DFT results

Calculations on ThNiZn₁₂ [Fm3̄c] with DFT (LDA) yield a magnetization M of 0.00 μB/atom. With DFT-r2SCAN, we obtain for RbTe₂O₆ [R3̄m] a magnetization M of 0.00 μB/atom. Calculations on beta-calcium digermanide with DFT-r2SCAN yield a magnetization M of 0.00 μB/atom. Calculations on Zn₂ZrMo₄N₈ [P2/m] with DFT-r2SCAN yield a magnetization M of 0.00 μB/atom. Calculations on Pt₂TiO₆ [Pmn2₁] with r2SCAN+U yield a magnetization M of 0.00 μB/atom. With r2SCAN+rVV10, we obtain for LiIn₃Ta₂O₆ [P6₃/mcm] a magnetization M of 0.00 μB/atom. With r2SCAN+U, we obtain for NiO2 [Pnma] a magnetization M of 0.00 μB/atom. With r2SCAN+rVV10, we obtain for Cu₃In [I4/mmm] a magnetization M of 0.00 μB/atom. With DFT-r2SCAN, we obtain for nitrogen(III) fluoride [R3m] a magnetization M of 0.00 μB/atom. With DFT-r2SCAN, we obtain for CaTa2O6 [P-3] a magnetization M of 0.00 μB/atom. With DFT-r2SCAN, we obtain for LaAg3Zn2 [P6/mmm] a magnetization M of 0.00 μB/atom. With DFT-PBEsol, we obtain for Ta4NbRe3 [P4/mmm] a magnetization M of 0.00 μB/atom. Calculations on Rb₂Pt [Fm3̄m] with DFT-r2SCAN yield a magnetization M of 0.00 μB/atom. Calculations on Sn₂As [P3̄m1] with r2SCAN+rVV10 yield a magnetization M of 0.00 μB/atom. With r2SCAN+D4, we obtain for NbWONI4 [P1] a magnetization M of 0.00 μB/atom. With DFT-r2SCAN, we obtain for CaLaPt [P4/mmm] a magnetization M of 0.00 μB/atom. With r2SCAN+rVV10, we obtain for AlSiTe [R3̄m] a magnetization M of 0.00 μB/atom. With DFT-r2SCAN, we obtain for trimagnesium dibismuthide [Ia3̄] a magnetization M of 0.00 μB/atom. With DFT (LDA), we obtain for Co₂AlGe₂ [P3m1] a magnetization M of 0.00 μB/atom. Calculations on AgGaTeS [I2₁2₁2₁] with DFT-r2SCAN yield a magnetization M of 0.00 μB/atom. With DFT-r2SCAN, we obtain for Ag₂AuGe₂Si₃P₆ [I4̄2m] a magnetization M of 0.00 μB/atom. With r2SCAN+U, we obtain for Mg₄TiO₅ [P2/c] (remark: the magnetic order is undecided) a magnetization M of 0.00 μB/atom. With r2SCAN+rVV10, we obtain for BiHgO2Cl [Pnma] a magnetization M of 0.00 μB/atom. With SCAN, we obtain for TiTaO₂ [R3̄m] a magnetization M of 0.00 μB/atom.